Calculated properties

With r2SCAN, we obtain for Ga4AsP3 in No. 215 a K0 of 84 GPa.

Calculations on Y2BiInO7 in No. 2 with r2SCAN yield a K0 of 157 GPa.

With r2SCAN, we obtain for Li2Mg12InGaS16 in No. 123 a K0 of 75 GPa.

With r2SCAN, we obtain for Sr2ZnTeO6 in P21/c a K0 of 139 GPa.

Calculations on Bi2Se in No. 164 with r2SCAN+rVV10 yield a K0 of 37 GPa.

Calculations on LaRhZnSi2 in No. 119 with r2SCAN yield a K0 of 122 GPa.

With r2SCAN, we obtain for BaCo10As6 in Pnma a K0 of 124 GPa.

Calculations on Ta8WN9 in No. 160 with r2SCAN yield a K0 of 366 GPa.

With r2SCAN, we obtain for Y3NiSi3 in No. 44 a K0 of 96 GPa.

Calculations on Pt3CuAg2 in No. 164 with r2SCAN yield a K0 of 191 GPa.

With r2SCAN, we obtain for LiScHf4Zr15O39 in No. 1 a K0 of 190 GPa.

With r2SCAN, we obtain for Nd5NSe4 in No. 11 a K0 of 78 GPa.

Calculations on Mn6AlSi in No. 123 with r2SCAN yield a K0 of 126 GPa.

Calculations on Pb2(PO4)Cl in No. 14 with r2SCAN yield a K0 of 29 GPa.

Calculations on ScHf2IrGeSi in No. 63 with r2SCAN yield a K0 of 143 GPa.

Calculations on Cu7Se4 in No. 2 with r2SCAN yield a K0 of 31 GPa.

Calculations on Pd8Te in No. 139 with r2SCAN yield a K0 of 170 GPa.

Calculations on SrDy3Si4 in No. 11 with r2SCAN+rVV10 yield a K0 of 82 GPa.

With r2SCAN+U, we obtain for La5Bi3O12 in No. 19 a K0 of 72 GPa.

With r2SCAN, we obtain for C15 CaIr2 in No. 227 a K0 of 180 GPa.

With r2SCAN, we obtain for VRh4Zn4Ga in No. 38 a K0 of 177 GPa.

With r2SCAN, we obtain for TiAuAl2 in No. 123 a K0 of 137 GPa.

With r2SCAN, we obtain for CaAgGe in No. 62 a K0 of 64 GPa.

Calculations on Ba7Bi2O12 in No. 155 with r2SCAN+rVV10 yield a K0 of 80 GPa.